Computed values

We ran DFT-PBEsol on Co substituting for Pd in Ni2 Pd1 (space group P-3m1, no. 164) (11.1% Co-doped) and found that its density of states within about 0.4 eV of the Fermi level is 1.450 states/eV per atom, its spin polarisation near the Fermi level is -65.62 %, its net spin moment of the cell is 16.96 μB and its largest spin moment on one atom is 1.919 μB.
When Cu2 Pb1 S4 Zn1 (100) (space group I-4, no. 82) (film thickness 8.3 Å) is calculated with DFT-PBE, the work function is 4.57 eV.